Simulation summary

| compound | space group | case | theory | calculated minimum vertical band gap [eV] |
|---|---|---|---|---|
| ordered In0.75Ga0.25Te | - | 2D form, uniaxial ε = -0.75% along the shortest lattice translation | HSE06@PBE | 2.050 |
| ordered GeSe0.5Te0.5 | Pmn21 | - | HSE06 | 1.080 |